Calculated properties

Compound & Symmetry & Theory & Result \\
\hline
ScGdO$_3$ & R$\bar{3}$ & r2SCAN & mean on site force constant (Gd) 235 N/m; mean on site force constant (Sc) 241 N/m; mean on site force constant (O) 163 N/m \\
BaB12H12 & P31c & r2SCAN & mean on site force constant (Ba) 70 N/m; mean on site force constant (B) 445 N/m; mean on site force constant (H) 151 N/m \\
La$_2$SF$_4$ & R$\bar{3}$m & r2SCAN & mean on site force constant (La) 175 N/m; mean on site force constant (S) 84 N/m; mean on site force constant (F) 92 N/m \\
RhMnBaO$_6$ & P312 & r2SCAN & mean on site force constant (Ba) 74 N/m; mean on site force constant (Mn) 366 N/m; mean on site force constant (Rh) 589 N/m; mean on site force constant (O) 198 N/m \\
CuF$_3$ & Im$\bar{3}$ & r2SCAN & mean on site force constant (Cu) 381 N/m; mean on site force constant (F) 138 N/m \\
SnMnZnO$_4$ & P4$_1$22 & r2SCAN+U & mean on site force constant (Zn) 140 N/m; mean on site force constant (Mn) 155 N/m; mean on site force constant (Sn) 428 N/m; mean on site force constant (O) 195 N/m \\
Al$_2$CuSi$_2$O$_7$F$_2$ & Pnma & r2SCAN & mean on site force constant (Cu) 240 N/m; mean on site force constant (Al) 356 N/m; mean on site force constant (Si) 727 N/m; mean on site force constant (O) 349 N/m; mean on site force constant (F) 188 N/m \\
D1a Ni$_4$W & - & r2SCAN & mean on site force constant (W) 236 N/m; mean on site force constant (Ni) 164 N/m \\
DyNaSe$_2$ & R$\bar{3}$m & r2SCAN+rVV10 & mean on site force constant (Na) 31 N/m; mean on site force constant (Dy) 126 N/m; mean on site force constant (Se) 95 N/m \\
IrSiSe & P2$_1$/c & r2SCAN & mean on site force constant (Ir) 317 N/m; mean on site force constant (Si) 236 N/m; mean on site force constant (Se) 189 N/m \\
RuGdO$_4$ & P$\bar{1}$ & r2SCAN & mean on site force constant (Gd) 198 N/m; mean on site force constant (Ru) 484 N/m; mean on site force constant (O) 196 N/m \\
M'-europium orthotantalate & - & r2SCAN & mean on site force constant (Eu) 215 N/m; mean on site force constant (Ta) 558 N/m; mean on site force constant (O) 218 N/m \\
olivine Fe$_2$GeS$_4$ & - & r2SCAN & mean on site force constant (Fe) 75 N/m; mean on site force constant (Ge) 244 N/m; mean on site force constant (S) 132 N/m \\
Ta$_2$La$_2$O$_7$F$_2$ & C2/m & r2SCAN & mean on site force constant (La) 193 N/m; mean on site force constant (Ta) 541 N/m; mean on site force constant (O) 217 N/m; mean on site force constant (F) 72 N/m \\
MgCl2·H2O & Pnma & r2SCAN+rVV10 & mean on site force constant (Mg) 119 N/m; mean on site force constant (O) 598 N/m; mean on site force constant (H) 272 N/m; mean on site force constant (Cl) 72 N/m \\
TaAlBa$_2$O$_6$ & R$\bar{3}$m & r2SCAN & mean on site force constant (Ba) 112 N/m; mean on site force constant (Al) 273 N/m; mean on site force constant (Ta) 547 N/m; mean on site force constant (O) 199 N/m \\